1. H-passivated Si(100)-2×1 with each dimer atom bonded to one H, reaction [C4H9O3P]H* + Hf(NMe2)4 → [C4H9O3P]Hf(NMe2)3* + HNMe2 (Hf(NMe2)4 = tetrakis(dimethylamido)hafnium) at a full inhibitor layer of butylphosphonic acid (bound by BuPO3H2 + H* → PC4H10O3* + H2; 5.1 per nm²), less one molecule per cell,, 1.18 nm² cell: r2SCAN+rVV10 transition-state H–N distance (reacting atoms) 1.38 angstrom, transition-state Hf–O distance (reacting atoms) 3.56 angstrom, transition-state O–H distance (reacting atoms) 1.18 angstrom, transition-state Hf–N distance (reacting atoms) 2.16 angstrom
2. amorphous HfO2 with 6.7 OH per nm², reaction O-H* + Hf(NMe2)4 → O-Hf(NMe2)3* + HNMe2 (Hf(NMe2)4 = tetrakis(dimethylamido)hafnium) at a full inhibitor layer of ethanol (bound by EtOH + OH* → C2H5O* + H2O; 5.9 per nm²), less one molecule per cell,, 1.19 nm² cell: r2SCAN+rVV10 (remark: an unconfirmed saddle; one patch of a glass that a learned potential made) transition-state H–N distance (reacting atoms) 1.02 angstrom, transition-state Hf–O distance (reacting atoms) 2.83 angstrom, transition-state O–H distance (reacting atoms) 2.76 angstrom, transition-state Hf–N distance (reacting atoms) 2.29 angstrom
3. non-crystalline Si3N4 with 4.3 surface NH2 and 4.3 surface NH per square nanometer, reaction [C4H10O3Si]H* + HfCp(NMe2)3 → [C4H10O3Si]Hf(C5H5)(NMe2)2* + HNMe2 (HfCp(NMe2)3 = (cyclopentadienyl)tris(dimethylamido)hafnium) at a full inhibitor layer of butyltrihydroxysilane (bound by Si(nBu)(OH)3 + NH2* → SiC4H11O3* + NH3; 3.4 per nm²), 1.16 nm² cell: r2SCAN+rVV10 (remark: an unconfirmed saddle; one patch of a glass that a learned potential made; the slab has a lower form) transition-state H–N distance (reacting atoms) 1.13 angstrom, transition-state Hf–O distance (reacting atoms) 2.96 angstrom, transition-state O–H distance (reacting atoms) 1.32 angstrom, transition-state Hf–N distance (reacting atoms) 2.21 angstrom
4. OH-terminated amorphous SiO2 (4.1 OH nm⁻²), reaction O-H* + HfCp(NMe2)3 → O-Hf(C5H5)(NMe2)2* + HNMe2 (HfCp(NMe2)3 = (cyclopentadienyl)tris(dimethylamido)hafnium) at a full inhibitor layer of acetic acid (bound by AcOH + OH* → C2H3O2* + H2O; 3.4 per nm²), 1.45 nm² cell: r2SCAN+rVV10 (remark: an unconfirmed saddle; one patch of a glass that a learned potential made; the slab has a lower form) transition-state H–N distance (reacting atoms) 1.02 angstrom, transition-state Hf–O distance (reacting atoms) 2.79 angstrom, transition-state O–H distance (reacting atoms) 2.05 angstrom, transition-state Hf–N distance (reacting atoms) 2.51 angstrom
5. bare W(110), reaction [C4H10O3P]H* + Hf(NMe2)4 → [C4H10O3P]Hf(NMe2)3* + HNMe2 (Hf(NMe2)4 = tetrakis(dimethylamido)hafnium) at a full inhibitor layer of butylphosphonic acid (bound by BuPO3H2 → PC4H10O3* + ½ H2; 5.4 per nm²), less one molecule per cell,, 1.48 nm² cell: r2SCAN+rVV10 (remark: the reference layer relaxed to a lower form) transition-state H–N distance (reacting atoms) 1.03 angstrom, transition-state Hf–O distance (reacting atoms) 2.96 angstrom, transition-state O–H distance (reacting atoms) 1.80 angstrom, transition-state Hf–N distance (reacting atoms) 2.28 angstrom
6. hydroxylated m-ZrO2(-111), bridging OH coverage 4.5 nm⁻², reaction O-H* + Hf(NMe2)4 → O-Hf(NMe2)3* + HNMe2 (Hf(NMe2)4 = tetrakis(dimethylamido)hafnium) at a full inhibitor layer of acetylacetone (enol) (bound by Hacac + OH* → C5H7O2* + H2O; 3.0 per nm²), 1.33 nm² cell: r2SCAN+rVV10 (remark: an unconfirmed saddle) transition-state H–N distance (reacting atoms) 1.03 angstrom, transition-state Hf–O distance (reacting atoms) 2.87 angstrom, transition-state O–H distance (reacting atoms) 1.82 angstrom, transition-state Hf–N distance (reacting atoms) 2.23 angstrom
7. Ru(0001) (clean surface), reaction [C2H2N3]H* + HfCp(NMe2)3 → [C2H2N3]Hf(C5H5)(NMe2)2* + HNMe2 (HfCp(NMe2)3 = (cyclopentadienyl)tris(dimethylamido)hafnium) at a full inhibitor layer of 1,2,4-triazole (bound by triazole → C2H3N3*; 3.8 per nm²), less one molecule per cell,, 1.57 nm² cell: r2SCAN+rVV10 (remark: an unconfirmed saddle) min of the two reacting H-N distances at the TS 1.32 angstrom, TS H···N distance, longer reacting contact 1.32 angstrom, min of the two reacting Hf-N distances at the TS 2.20 angstrom, TS Hf···N distance, longer reacting contact 2.58 angstrom
8. bare Co(0001), reaction [C6H5N]H* + Hf(NMe2)4 → [C6H5N]Hf(NMe2)3* + HNMe2 (Hf(NMe2)4 = tetrakis(dimethylamido)hafnium) at a full inhibitor layer of aniline (bound by aniline → C6H6N* + ½ H2; 2.0 per nm²), 1.47 nm² cell: r2SCAN+rVV10 (remark: an unconfirmed saddle) min of the two reacting H-N distances at the TS 1.30 angstrom, TS H···N distance, longer reacting contact 1.31 angstrom, min of the two reacting Hf-N distances at the TS 2.23 angstrom, TS Hf···N distance, longer reacting contact 2.36 angstrom
9. OH-terminated amorphous TiO2 (4.1 OH nm⁻²), reaction O-H* + Hf(NMe2)4 → O-Hf(NMe2)3* + HNMe2 (Hf(NMe2)4 = tetrakis(dimethylamido)hafnium) at a full inhibitor layer of acetylacetone (enol) (bound by Hacac + OH* → C5H7O2* + H2O; 2.0 per nm²), 1.46 nm² cell: r2SCAN+rVV10 (remark: one patch of a glass that a learned potential made) transition-state H–N distance (reacting atoms) 1.48 angstrom, transition-state Hf–O distance (reacting atoms) 2.22 angstrom, transition-state O–H distance (reacting atoms) 1.07 angstrom, transition-state Hf–N distance (reacting atoms) 2.35 angstrom
10. OH-terminated amorphous Ta2O5 (4.7 OH nm⁻²), reaction [C4H9O3P]H* + Hf(NMe2)4 → [C4H9O3P]Hf(NMe2)3* + HNMe2 (Hf(NMe2)4 = tetrakis(dimethylamido)hafnium) at a full inhibitor layer of butylphosphonic acid (bound by BuPO3H2 + OH* → PC4H10O3* + H2O; 4.7 per nm²), 1.27 nm² cell: r2SCAN+rVV10 (remark: an unconfirmed saddle; one patch of a glass that a learned potential made; the slab has a lower form) transition-state H–N distance (reacting atoms) 1.36 angstrom, transition-state Hf–O distance (reacting atoms) 4.33 angstrom, transition-state O–H distance (reacting atoms) 1.17 angstrom, transition-state Hf–N distance (reacting atoms) 2.18 angstrom
11. OH-terminated amorphous Al2O3 (7.2 OH nm⁻²), reaction [C6H5N]H* + Hf(NMe2)4 → [C6H5N]Hf(NMe2)3* + HNMe2 (Hf(NMe2)4 = tetrakis(dimethylamido)hafnium) at a full inhibitor layer of aniline (bound by aniline + OH* → C6H6N* + H2O; 4.5 per nm²), less one molecule per cell,, 1.11 nm² cell: r2SCAN+rVV10 (remark: one patch of a glass that a learned potential made; the slab has a lower form) min of the two reacting H-N distances at the TS 1.04 angstrom, TS H···N distance, longer reacting contact 1.79 angstrom, min of the two reacting Hf-N distances at the TS 2.40 angstrom, TS Hf···N distance, longer reacting contact 3.12 angstrom